CuMg₂InS₄ (Pmn2₁, orthorhombic) by r2SCAN meta-GGA → bulk modulus 65 GPa
Ag₂MgSiTe₄ (I-42m, tetragonal) by r2SCAN meta-GGA → bulk modulus 44 GPa
Cs4Fe2O5 (C2/c) by r2SCAN+U+rVV10 → bulk modulus 40 GPa
In2SbP (I-42d) by r2SCAN meta-GGA → bulk modulus 54 GPa
arsenopyrite-type CoSb₂ by r2SCAN+rVV10 → bulk modulus 112 GPa
BaV₄O₉ (P4/n, tetragonal) by r2SCAN+U → bulk modulus 51 GPa
La₃ZnSn₂ (Pnma, orthorhombic) by r2SCAN+rVV10 → bulk modulus 52 GPa
LaAg₁₀Zn₂ (C2/m, monoclinic) by r2SCAN meta-GGA → bulk modulus 93 GPa
MoNi8 (I4/mmm) by r2SCAN meta-GGA → bulk modulus 234 GPa
TmTaGe (P4/nmm, tetragonal) by r2SCAN meta-GGA → bulk modulus 120 GPa
LiYbPb (P-6m2, hexagonal) by r2SCAN meta-GGA → bulk modulus 39 GPa
Na₂CdGeO₄ (I-4, tetragonal) by r2SCAN meta-GGA → bulk modulus 71 GPa
Al3VO6 (R3) by r2SCAN+U → bulk modulus 246 GPa
NaCd3O4 (Cmmm) by r2SCAN meta-GGA → bulk modulus 118 GPa
KI₃ (Pnma, orthorhombic) by r2SCAN meta-GGA → bulk modulus 10 GPa
CaCu₄As₂ (R-3m, rhombohedral) by r2SCAN meta-GGA → bulk modulus 90 GPa
C2Cl4F2 (C2/m) by r2SCAN+D4 → bulk modulus 8 GPa
BeZnSn₂Sb₄ (I-4, tetragonal) by r2SCAN meta-GGA → bulk modulus 50 GPa
Ti₄MoN₄ (I4/m, tetragonal) by r2SCAN meta-GGA → bulk modulus 274 GPa
MnCo (Pm-3m) by r2SCAN meta-GGA → bulk modulus 206 GPa
Nb₂Te₂Se (C2/m, monoclinic) by r2SCAN meta-GGA → bulk modulus 51 GPa
MAB phase Mn₂AlB₂ by r2SCAN meta-GGA → bulk modulus 137 GPa
AgZn₂GaSe₄ (I-42m, tetragonal) by r2SCAN+rVV10 → bulk modulus 65 GPa
Bi3Te2S (P-3m1) by r2SCAN+rVV10 → bulk modulus 33 GPa
Pd3B (Pnma) by r2SCAN meta-GGA → bulk modulus 192 GPa
HfZr₂O (Pnna, orthorhombic) by r2SCAN+rVV10 → bulk modulus 149 GPa
Ca5Ge3O11 (P-1) by r2SCAN meta-GGA → bulk modulus 81 GPa
Ti₃B₄ (Immm, orthorhombic) by r2SCAN meta-GGA → bulk modulus 233 GPa
CsZnScTe3 (Cmcm) by r2SCAN+rVV10 → bulk modulus 25 GPa
Ti₂VO₄ (Cmmm, orthorhombic) by r2SCAN+U → bulk modulus 174 GPa
Cu2V2O7 (Fdd2) by r2SCAN meta-GGA → bulk modulus 81 GPa; vs lab value: Cu2V2O7 (phase not stated): bulk modulus = 64 GPa
Li₂NiF₄ (Imma, orthorhombic) by r2SCAN+U → bulk modulus 69 GPa